Crystal; Space group; Theory; Cell volume per atom [Å³/atom]
TiMoPtAl3; Amm2; HSE; 14.9